Simulation summary

According to scalar-relativistic r2SCAN, an isolated pair of neutral Se and Xe atoms (lowest electronic state found, spin-unrestricted) (remark: spin-contaminated, so the true ground state's may differ) has a net number of unpaired spins (0.45 Å apart) of 0.00.
At the rev-vdW-DF2 level, CH3N(C)CH3 on Rh(111) (remark: this method missed its lab check) shows a formation energy (against CH4(g), NH3(g) and H2(g)) of 1.93 eV.
At the HSE06 (partly with r2SCAN force constants) + T-matrix and Boltzmann transport level, Ga substituting for C (Ga_C) in 3C-silicon carbide (charge -1, no free-carrier scattering, 1e20 defects/cm³) (remark: the same calculation in r2SCAN missed its lab check on dopants that give free carriers; the defect's scattering is probably a little low; may not be converged in the phonon mesh) shows a lattice thermal conductivity at 300 K (with only the defect's force-constant change) of 306 W/(m K).
At the DFT (r2SCAN) level, a H–vacancy defect pair (H_i–V_Ga) in GaN (gallium nitride) (in its lowest form at each charge) (remark: the spin is unsure; not checked against measurements) shows a transition level above valence band (0/-1) of 0.87 eV, a pressure coefficient of the transition level's height above the valence band (0/-1) of -4 meV/GPa and a pressure coefficient of the transition level's depth below the conduction band (0/-1) of 39 meV/GPa.
According to binary-encounter-Bethe (BEB) theory on Hartree-Fock orbitals with an ωB97M-V threshold, gaseous Al(SH) (name: (sulfanyl)aluminium) (remark: not checked against measurements) has an electron-impact ionization rate coefficient (Maxwellian electrons, kT = 2 eV) of 6.7e-16 m³/s, an electron-impact ionization rate coefficient (Maxwellian electrons, kT = 3 eV) of 4.1e-15 m³/s, an electron-impact ionization rate coefficient (Maxwellian electrons, kT = 5 eV) of 2e-14 m³/s and an electron-impact ionization rate coefficient (Maxwellian electrons, kT = 10 eV) of 7.9e-14 m³/s.
According to PBE0-D3(BJ)//ωB97X-D3(BJ), the gas-phase ion-pair formation e⁻ + Ru(acac)2(CO)2 → Ru(acac)(CO)2⁺ + acac⁻ + e⁻ (acac: acetylacetonato) (remark: not checked against measurements) has a thermochemical threshold energy at 0 K of 7.91 eV.
At the LAK on r2SCAN geometries level, a Zn atom (bonded to 4 O; 3.98 Å from the defect) at an O vacancy (charge +2; the missing O was bonded to 1 In and 3 Zn; nearest metals Zn at 2.0 Å, Zn at 2.2 Å, Zn at 2.5 Å, In at 2.6 Å and Zn at 3.4 Å) in amorphous In-Zn oxide (In:Zn = 1:1) (remark: such values missed their lab check; a learned potential made the glass) shows a quadrupole coupling C_Q of ⁶⁷Zn of 43.1 MHz.
At the ωB97M-V/C-PCM//B3LYP-D4 level, H3O⁺-assisted cleavage of the Al–O bond by HF in water for the AlF2(H2O)-OAl(OH)2(H2O) cluster model of Al2O3 (3 further explicit waters, etchant at 1 mol/L, its parts already together, a path on which the metal first binds the new group) (remark: this method missed its lab check; includes the metal's uptake of water; the metal may hold too few waters; forms with a further bridge, which can be much lower, were left out) shows a Gibbs energy of the reactant complex relative to the separated reactants (25 °C) of -49.8 kJ/mol, a Gibbs energy of the first transition state relative to the separated reactants (Al-F forms, 25 °C) of -1.7 kJ/mol, a Gibbs energy of the intermediate relative to the separated reactants (with the bond whole and a new group other than water on the metal, 25 °C) of -79.0 kJ/mol, a Gibbs energy of the second transition state relative to the separated reactants (Al-O breaks, 25 °C) of -40.7 kJ/mol and a Gibbs energy of the product complex relative to the separated reactants (25 °C) of -47.1 kJ/mol.
At the TASK level, an O vacancy with added 2 H near the interface of amorphous HfO2 on amorphous InGaZn4O7 (1.0 Å into the amorphous HfO2 from interface 1) (remark: one site in one model; one charge is only metastable; a nearby site is lower; a lower state of another sort isn't counted; the same calculation in HSE06 missed its lab check) shows a transition level above valence band of amorphous InGaZn4O7 (+2/+1) of 3.96 eV.
According to transition-state theory on PBE0-D3(BJ) on r2SCAN+rVV10 geometries, one Kr atom in low-density amorphous SiO2 (remark: not checked against measurements; the glass is a bond-switching model; uncertain by an order of magnitude or more; a real film may be far more permeable) has a log10 of the permeability in mol/(m s Pa) (dilute gas, 200 °C, median over 5 cells) of -15.7, a log10 of the permeability in mol/(m s Pa) (dilute gas, 400 °C, median over 5 cells) of -15.2 and a log10 of the permeability in mol/(m s Pa) (dilute gas, 900 °C, median over 5 cells) of -14.6.
According to RPBE on rescaled r2SCAN geometries, a free-standing (111) slab, 1.91 nm thick, of Au (gold) (space group Fm-3m) (8 atomic layers, 300 K, current along [1-21]) (remark: not checked against measurements) has a ballistic conductance per width of 20.1 G₀/nm, a ballistic conductance per cross-sectional area of 0.803 ×10¹⁵ S/m², a ratio to the bulk's ballistic conductance per area of 0.960 and a ratio to the bulk's conductivity (at the same constant relaxation time) of 0.964.
At the PBE0-D3(BJ)/SMD//B3LYP-D4 level, the aqueous cleavage of the In-O bond of In(OH)2(H2O)-OZn(OH)(H2O)2 (a cluster model of an oxide of In, Ga, Zn or Sn, such as IGZO or ITO) by OH⁻ (3 further explicit waters, etchant at 1 mol/L, hydrolysis) (remark: this method missed its lab check; the change with temperature is unreliable; the metal has fewer neighbors than in many solids, so may react far more easily than its film; the metal may hold too few waters; ωB97M-V's barriers on metals are below measured ones; forms with a further bridge, which can be much lower, were left out) shows a log10 of the Eyring rate per bond in s⁻¹ (80 °C, 1 mol/L of etchant) of 7.8.
According to DFT (r2SCAN), wurtzite Al0.67Sc0.33N alloyed with In at 2.08% of the cation sites (stress-free, one quasi-random Al31Sc16InN48 cell, single domain) (remark: not checked against measurements) has a piezoelectric constant e33 of 2.39 C/m², a piezoelectric constant e31 of -0.70 C/m², a piezoelectric constant e15 of -0.24 C/m² and a piezoelectric constant e31,f of a clamped film of -2.17 C/m².
At the DD-PBE0 on HSE06 geometries level, a vacancy on the O sublattice (V_O) in cubic yttrium oxide (space group Ia-3) (charge -1, spin 1/2, about C1 symmetry, nucleus: Y with 5 O at 2.28 to 2.30 Å, 4.0 Å from the atom with the most spin) shows a net spin on the atom (in its Voronoi cell) of 0.116 electrons.
At the r2SCAN+rVV10 level, wurtzite AlN alloyed with Sr and Ti at 12.5% and 12.5% of the cation sites, respectively (stress-free, one quasi-random Al36Sr6Ti6N48 cell) shows a mean Born effective charge of Al (perpendicular to c) of 2.65 e, a mean Born effective charge of Al (along c) of 2.76 e, a mean Born effective charge of Ti (perpendicular to c) of 3.41 e, a mean Born effective charge of Ti (along c) of 3.64 e, a mean Born effective charge of Sr (perpendicular to c) of 2.29 e and a mean Born effective charge of Sr (along c) of 2.33 e.
According to HSE06 on r2SCAN geometries, a Zn atom (neighbours O at 1.93, 1.96, 2.03 and 2.17 Å; nearest metal Zn at 3.02 Å; 4.6 Å from the defect) at an O vacancy (charge +1; the missing O was bonded to 4 Zn; nearest metals Zn at 1.8 Å, Zn at 2.0 Å, Zn at 2.1 Å, Ga at 2.9 Å and Zn at 3.0 Å) in a-Ga-Zn-O (cation ratio Ga:Zn = 1:2) (remark: a learned potential made the glass; this form is never the stable one in HSE06) has a net s spin on the atom (in its PAW sphere) of 0.003 electrons, a net p spin on the atom (in its PAW sphere) of 0.002 electrons and a net d spin on the atom (in its PAW sphere) of 0.001 electrons.
According to LAK + defect scattering theory, W substituting for Al (W_Al) in Al3Zr (zirconium trialuminide) (space group I4/mmm) (the 4d Al site, D023 structure) (remark: not checked against measurements) has a residual resistivity in the dilute limit (averaged over directions) of 70.2 μΩ cm per at.%.
According to PBEsol on HSE06 geometries, the model's only O atom bonded to three Ga and one Zn in the amorphous InGaZnO4 in a stack of a-Al2O3/a-InGaZnO4 stack (remark: atoms' shifts narrowly missed their lab check; one small model of the interface) has an initial-state O 1s binding-energy shift (relative to the mean line inside the amorphous InGaZnO4) of 0.66 eV.
According to DFT (r2SCAN), an O atom (bonded to 2 In and 1 Ga; to 2 In and 2 Ga without the defect; 2.52 Å from the defect) at an O vacancy holding one H (charge -1; as H on metal; the missing O was bonded to 2 In and 1 Ga; nearest metals Ga at 1.7 Å, In at 2.3 Å, In at 2.4 Å, Ga at 3.1 Å and In at 3.2 Å) in amorphous In-Ga oxide (In:Ga = 1:1) (remark: not checked against measurements; a learned potential made the glass; metals trap two of the electrons, and in HSE06 such forms are almost never as stable as charge +1; without the cell's charged background, about 0.2 eV higher per unit of positive charge; with the core hole its sign may differ) has an initial-state O 1s binding-energy shift (relative to its element's mean in the defect-free film) of -0.39 eV and an initial-state O 1s binding-energy shift (relative to the same atom without the defect) of -0.21 eV.
According to HSE06 ΔSCF on r2SCAN+rVV10 geometries, a C atom (bonded to 3 H and C) of intact adsorbed acetic acid on bare α-Al2O3(0001) (coverage 0.73 per nm²) (remark: at best metastable, as a reacted form is lower) has a core-level C 1s binding energy (from the vacuum level of the adsorbate-free surface, calibrated to one measured line) of 291.26 eV.
At the HSE06 ΔSCF level, a Si atom (bonded to 2 Si at 2.35 Å and 2 Ge at 2.38 Å; 0.7 Å into the Si from the interface) in a stack of pseudomorphic Ge on Si(001) (remark: atoms' shifts narrowly missed their lab check; one small model of the interface; the frozen core made Si's shifts 12% too large in test molecules) shows a core-level Si 2p binding-energy shift (relative to the mean line inside the Si) of 0.01 eV.
According to DFT (r2SCAN), a substitutional Mg impurity (Mg_Ir) in Ir (iridium) (space group Fm-3m) has a relaxation volume (216-site supercell) of 0.6 Å³, a distance from the defect atom to the nearest Ir atom of 2.73 Å and a Bader charge of the Mg defect atom of 1.65 e.
At the hybrid DFT (HSE06) level, V_O with added S near the a-Al2O3/a-In3GaZn2O8 interface (0.4 Å into the amorphous Al2O3 from interface 1) (remark: one site in one model) shows a net spin moment (charge state 0) of 0.00 μB, a length of the S atom's shortest bond, to Al (charge state 0) of 2.331 Å and an intrinsic atomic orbital (IAO) charge of the S atom (charge state 0) of -0.42 e.
According to r2SCAN+rVV10, one Li atom on free-standing monolayer 1H-WS2 with O in place of one S of the upper face (where it lands from below) (remark: this method missed its lab check) has a height above the sheet's mid-plane of -3.06 Å.
According to ωB97M-V//ωB97X-D3(BJ), F atom loss from gas-phase PHF⁻ to give PH⁻ (remark: not checked against measurements) has a dissociation energy at 0 K of 4.80 eV.
According to r2SCAN+rVV10, wurtzite AlN alloyed with Sb at 8.33% of the cation sites (stress-free, one quasi-random Al44Sb4N48 cell) has a static permittivity perpendicular to c (at fixed strain) of 10.03 and a static permittivity along c (at fixed strain) of 12.22.
At the B2GP-PLYP-D3(BJ)//ωB97X-D3(BJ) level, the gas-phase EI fragmentation pathway (CF3)2CHOH + e⁻ → (CF3)2COH + H⁺ + 2e⁻ (parent molecule: hexafluoroisopropanol) (remark: this method's mean absolute error is over its lab check's limit) shows a thermochemical threshold energy at 0 K of 17.57 eV.
According to HSE06 ΔSCF on r2SCAN+rVV10 geometries, an F atom (in F2S; bonded to S; one of 2 alike) of reacted SF4 (split into F2S (on Si) and 2 × F (on Si)) on H/Si(100)-(2×1) (1 ML, one H per dimer atom) (coverage 0.85 per nm²) (remark: its lab check passed, but had no case like this; other products may be lower) has a core-level F 1s binding energy (from the vacuum level of the adsorbate-free surface, calibrated to one measured line) of 689.12 eV.
At the B3LYP-D4/C-PCM with no outer waters level, the monocation [Au(C3H4N2)(H2O)]⁺ in water solution (linear, singlet, ligand bound by 1 ring N, protonated at ring N; ligand, in any protonation state: imidazole) shows a O-H bond length of the most positive H of 0.974 Å, a zero-point energy of 260.2 kJ/mol and a coordination number of Au of 2.
At the HSE06-D3//r2SCAN+rVV10 level, thiophene adsorbed on amorphous Si3N4 with 4.3 NH2 and 4.3 NH per nm² (coverage 0.86 per nm², intact) (remark: not checked against measurements; one small patch, and a learned potential made the glass; the surface is metastable, as it has a lower form) shows an adsorption energy (negative if bound) of -0.67 eV.
At the HSE06 (partly with r2SCAN force constants) + T-matrix and Boltzmann transport level, N on O's site in bixbyite In2O3 (space group Ia-3) (neutral, 1 unpaired electron, 1e20 defects/cm³) (remark: the same calculation in r2SCAN missed its lab check; leaves out scattering by the defect's spin or reorientation) shows a mean phonon-defect scattering rate from the mass change alone (0.5 THz) of 4.3e-06 ns⁻¹, a mean phonon-defect scattering rate from the mass change alone (1 THz) of 6.5e-05 ns⁻¹, a mean phonon-defect scattering rate from the mass change alone (1.5 THz) of 0.00032 ns⁻¹, a mean phonon-defect scattering rate from the mass change alone (2 THz) of 0.00095 ns⁻¹, a mean phonon-defect scattering rate from the mass change alone (3 THz) of 0.0036 ns⁻¹ and a mean phonon-defect scattering rate from the mass change alone (4 THz) of 0.0043 ns⁻¹.
According to rev-vdW-DF2, Si-terminated hexagonal MoSi2(10-11) with adsorbed SiI has a net Bader charge on the adsorbate of -0.12 e, a work function change on adsorption (one adsorbate per 1.07 nm²) of -0.02 eV and a highest harmonic wavenumber of the adsorbate of 394 cm-1.